Computed values

orthorhombic PtRu4Ti3 (Pmmm, no. 47) by vdW-DF3-opt1 => density of states within about 0.2 eV of the Fermi level 0.645 states/eV per atom
cubic ordered Mg0.5Cd0.5Cu (Fm-3m, no. 225) by TPSS => volume 15.4 Å³/atom
Ti2InB6 (R-3m) by r²SCAN => volume 9.4 Å³/atom
orthorhombic CoLa2MnSi6 (Amm2, no. 38), under biaxial strain of -1.5% in the (001) plane by HSE06 => density of states within about 0.2 eV of the Fermi level 0.265 states/eV per atom, energy relative to the unstrained cell 5.593 meV/atom, mean in-plane stress, positive in tension -3.575 GPa